Computed values

[rev-vdW-DF2//r²SCAN+rVV10] clean (110) facet of W, reaction HfCp2Me2 → Hf(C5H5)2Me* + Me* (HfCp2Me2 = bis(cyclopentadienyl)dimethylhafnium) at a full inhibitor layer of bis(dimethylamino)dimethylsilane (bound by SiMe2(NMe2)2 → SiC4H12N* + C2H6N*; 1.3 per nm²), less one molecule per cell,, 1.48 nm² cell (remark: not checked against measurements): E(adsorbed products) − E(separated reactants) = -1.07 eV
[r²SCAN+rVV10] unpassivated Ru(0001) surface, reaction B2H6 → H* + B2H5* (dissociative adsorption), 1.01 nm² cell (remark: not checked against measurements; other bonds change too): product energy referenced to the separated reactants = -3.67 eV
[RPBE//rev-vdW-DF2] surface reaction SiHN(C(CH3)(NCH(CH3)2))(CH(CH3)2)(ads) → iPr-amd(ads) + SiH(ads) on Co(0001), iPr-amd: N,N'-diisopropylacetamidinate (remark: not checked against measurements): ΔrE for separately adsorbed species = 0.43 eV
[RPBE//rev-vdW-DF2] scission of PO* to O* + P* on MnP-structured RhSi(011) with Si termination (axes b < a < c) (remark: not checked against measurements): ΔrE for separately adsorbed species = 0.69 eV
[optB88-vdW//rev-vdW-DF2] reaction MoO* → Mo* + O* on Mo/N-terminated β-Mo2N(001) (remark: this method puts whole depositions too far uphill): ΔrE for separately adsorbed species = 0.77 eV
[RPBE//rev-vdW-DF2] scission of SiI3CH2CHCH2* into SiI2CH2CHCH2* and I* on the (011) face of PtSi terminated by Si (axes b < a < c) (remark: not checked against measurements): ΔrE for separately adsorbed species = -1.25 eV
[optB88-vdW//rev-vdW-DF2] the reaction MoO2Cl2* + Si* → MoO2Cl* + SiCl* on Mo(110) (remark: this method puts whole depositions too far uphill): ΔrE for separately adsorbed species = 0.44 eV
[rev-vdW-DF2//r²SCAN+rVV10] clean GaN(0001)-2×2 with Ga adatoms, reaction SiH4(g) → SiH3* + H* (dissociative adsorption; SiH3 goes to the Ga adatom and H to the Ga rest atom) at an adatom and the nearest rest atom (bare Ga and bare Ga), 1.05 nm² cell (remark: not checked against measurements; other bonds change too; the product isn't quite the equation's): product energy referenced to the separated reactants = -1.18 eV
[r²SCAN+rVV10//rev-vdW-DF2] chlorine transfer from adsorbed Si2Cl6 to the Si-terminated TiSi(210) surface (b < c < a setting) to form adsorbed SiCl2SiCl3 (remark: not checked against measurements): ΔrE for separately adsorbed species = -1.70 eV
[optB88-vdW//rev-vdW-DF2] Al(CH3)2_ads + RhCl(CO)2_ads → Al(CH3)2Cl_ads + Rh(CO)2_ads over Rh(111) (remark: this method puts whole depositions too far uphill): ΔrE for separately adsorbed species = 0.09 eV
[r²SCAN+rVV10//rev-vdW-DF2] hydrogen transfer from adsorbed SiHN(CH3)2 to the Si-terminated HfSi(210) surface (b < c < a setting) to form adsorbed SiN(CH3)2 (remark: not checked against measurements): ΔrE for separately adsorbed species = 0.31 eV
[optB88-vdW//rev-vdW-DF2] transfer of one H atom from adsorbed cyclo[CH(SiH)CHCHCHCH] to the surface, giving cyclo[CH(Si)CHCHCHCH]*, on the silicon-terminated (111) facet of NiSi2 (remark: not checked against measurements): ΔrE for separately adsorbed species = 0.11 eV
[rev-vdW-DF2//r²SCAN+rVV10] (2×1) Si(100) with H on every dimer atom, one each, etch step (*Si)2(*SiH)SiH + H2O2(g) → (*Si)2(*SiH)Si(OH) + H2O(g) (H2O2 replacing H), 1.18 nm² cell (remark: not checked against measurements): overall reaction energy, separated reactants to separated products = -4.02 eV
[optB88-vdW//rev-vdW-DF2] the reaction Ir(chd)* → Ir(cyclo[CH2CHCHCHCHCH])* + H* on Ir(211), chd: 1,3-cyclohexadiene (remark: this method puts whole depositions too far uphill): ΔrE for separately adsorbed species = -0.50 eV
[r²SCAN+rVV10] a-HfO2 slab with 6.7 surface OH per nm², reaction O-H* + HfI4 → O-HfI3* + HI at a full inhibitor layer of trimethoxy(propyl)silane (bound by Si(nPr)(OMe)3 + H* → SiC5H13O2* + CH4O; 2.5 per nm²), 1.19 nm² cell (remark: not checked against measurements; one patch of a glass that a learned potential made; the separated products may be too high): overall reaction energy, separated reactants to separated products = -0.43 eV
[RPBE//rev-vdW-DF2] reaction Ta((CH3)3CN)(NH)* → Ta((CH3)3CN)N* + H* on N-terminated ε-TaN(10-11) (remark: this method puts whole depositions too far uphill): ΔrE for separately adsorbed species = -0.54 eV
[r²SCAN+rVV10] amorphous TiO2 with 4.1 OH per nm², reaction O-H* + Hf(NMe2)4 → O-Hf(NMe2)3* + HNMe2 (Hf(NMe2)4 = tetrakis(dimethylamido)hafnium) at a full inhibitor layer of aniline (bound by aniline + OH* → C6H6N* + H2O; 2.7 per nm²), 1.46 nm² cell (remark: not checked against measurements; a surface atom is drawn up, over an unknown barrier; one patch of a glass that a learned potential made): E(adsorbed products) − E(separated reactants) = -2.22 eV, overall reaction energy, separated reactants to separated products = -0.66 eV
[rev-vdW-DF2//r²SCAN+rVV10] otherwise H-covered Ge(001)-(2×1) with an in-plane strain of −3.0%, reaction Cl* + H* → HCl(g) (recombinative desorption) at the two atoms of one dimer (Ge-Cl and Ge-H), 2.41 nm² cell (remark: not checked against measurements): ΔE_rxn (separated products) = 1.67 eV, reaction energy to the adsorbed products, before desorption = 1.42 eV, E_des of the gaseous product = 0.25 eV
[RPBE//rev-vdW-DF2] CH2CNCH2* → CH2NCCH* + H* on Ni/Si-terminated NiSi(111) (remark: not checked against measurements; the surface itself rearranges): ΔrE for separately adsorbed species = -0.05 eV
[optB88-vdW//r²SCAN+rVV10] a-Si3N4 with an areal density of 4.3 per nm² for NH2 and 4.3 per nm² for NH, reaction [C5H7O2]* + Mo(MeCp)(CO)2(NO) → [C5H7O2]Mo(MeCp)(CO)(NO)* + CO (Mo(MeCp)(CO)2(NO) = dicarbonyl(methylcyclopentadienyl)(nitrosyl)molybdenum) at a full inhibitor layer of acetylacetone (enol) (bound by Hacac + NH2* → C5H7O2* + NH3; 3.4 per nm²), 1.16 nm² cell (remark: not checked against measurements; its edge-sharing tetrahedra may be unusually reactive; one patch of a glass that a learned potential made; the slab has a lower form): E(adsorbed products) − E(separated reactants) = 0.25 eV, overall reaction energy, separated reactants to separated products = 0.45 eV
[ωB97M-V//r²SCAN+rVV10] bare m-ZrO2(-111) surface, etch step *Zr + *OH + HCl(g) → *Zr-Cl + H2O(g) (HCl turning OH into H2O; once the site has reacted with 1 HCl), 1.33 nm² cell (remark: not checked against measurements; other bonds change too): overall reaction energy, separated reactants to separated products = -0.32 eV, reaction energy from the separated reactants to the separated products, at the best site found = -0.39 eV, desorption energy (E_des) of the gas-phase product = 0.55 eV
[r²SCAN+rVV10//rev-vdW-DF2] surface decomposition of SiBr2Cl* to SiBrCl* + Br* on the Si termination of tetragonal-phase MoSi2(112) (remark: not checked against measurements): ΔrE for separately adsorbed species = -0.42 eV
[r²SCAN+rVV10//rev-vdW-DF2] Al(CH2CHCH2)(C2H5)2* → Al(CH2CHCH2)(C2H5)* + C2H5* on Al/Ir-terminated IrAl(110) (remark: this method puts whole depositions too far uphill): ΔrE for separately adsorbed species = -0.27 eV
[rev-vdW-DF2] transfer of the acetylacetonate ligand from adsorbed Al(acac)Cl to the Al/Sc-terminated Al3Sc(111) surface to give adsorbed AlCl, acac: acetylacetonate (remark: this method puts whole depositions too far uphill): ΔrE for separately adsorbed species = 0.13 eV